Computed values

Formula & Space group & Case & Method & Result \\
\hline
orthorhombic Al3NPAs & Imm2, No. 44 & (010) surface plane, 7.4-Å-thick slab & r2SCAN & mean nearest-neighbour distance 2.113 Å; height difference between the highest and lowest nuclei in the film 6.222 Å; shortest interatomic distance 1.862 Å \\
rhombohedral AlInO3 & R3c, No. 161 & (11-20) surface plane, 7.7-Å-thick slab & PBEsol & mean nearest-neighbour distance 1.906 Å; height difference between the highest and lowest nuclei in the film 6.998 Å; shortest interatomic distance 1.802 Å \\
bridgmanite (MgSiO3) & Pnma & (100) surface, 7.4 Å film & PBEsol & mean nearest-neighbour distance 1.780 Å; height difference between the highest and lowest nuclei in the film 6.859 Å; shortest interatomic distance 1.663 Å \\
tetragonal YScInN3 & I4mm, No. 107 & (110) surface plane, 9.4-Å-thick slab & r2SCAN & mean nearest-neighbour distance 2.247 Å; height difference between the highest and lowest nuclei in the film 7.208 Å; shortest interatomic distance 2.153 Å \\
ScTaPt2 & Amm2 & (010) surface, 7.3 Å film & PBEsol & mean nearest-neighbour distance 2.646 Å; height difference between the highest and lowest nuclei in the film 6.195 Å; shortest interatomic distance 2.568 Å \\
tetragonal HfPdBi & I4mm, No. 107 & (110) surface plane, 7.2-Å-thick slab & PBE & mean nearest-neighbour distance 2.809 Å; height difference between the highest and lowest nuclei in the film 5.014 Å; shortest interatomic distance 2.634 Å \\
cubic NiAsSe & P213, No. 198 & (001) surface plane, 11.8-Å-thick slab & PBE & mean nearest-neighbour distance 2.394 Å; height difference between the highest and lowest nuclei in the film 10.30 Å; shortest interatomic distance 2.342 Å \\
Ag & - & (10-10)-oriented film, thickness of about 7 Å, with substitution of the outermost Ag by In & PBEsol & mean nearest-neighbour distance 2.838 Å; distance between the outermost atomic planes 6.717 Å; nearest-neighbor distance between a substituted site and the rest of the film 2.892 Å \\
B20 NiSi & P213, No. 198 & (001) surface plane, 8.9-Å-thick slab & PBEsol & mean nearest-neighbour distance 2.310 Å; height difference between the highest and lowest nuclei in the film 7.632 Å; shortest interatomic distance 2.255 Å \\
cuprostibite (Cu2Sb) & - & (100) surface plane, 10.1-Å-thick slab & PBE & mean nearest-neighbour distance 2.571 Å; height difference between the highest and lowest nuclei in the film 8.249 Å; shortest interatomic distance 2.499 Å \\
tetragonal HfNi2Si2 & I4/mmm, No. 139 & (100) surface plane, 5.6-Å-thick slab & PBE & mean nearest-neighbour distance 2.348 Å; height difference between the highest and lowest nuclei in the film 4.206 Å; shortest interatomic distance 2.203 Å \\
orthorhombic Ta2NbSi6 & C222, No. 21 & (001) surface plane, 6.6-Å-thick slab & PBE & mean nearest-neighbour distance 2.614 Å; height difference between the highest and lowest nuclei in the film 4.552 Å; shortest interatomic distance 2.562 Å \\